Computed values

CuAg2Co2 in R3m, rhombohedral; GGA-PBEsol; near-Fermi-level density of states (DOS, window half-width ≈ 0.2 eV) 0.995 states/eV per atom; near-E_F spin polarization -69.13 %; largest single-site spin moment (m_max) 1.721 μB